DFT results

trigonal Pb2 S6 Ti1 (#164), nitrogen substituting for sulfur (N_S) (site 1 of 3), 4.17% N doping by DFT (LDA) => net spin moment of the cell 1 μB, largest spin moment on one atom 0.639 μB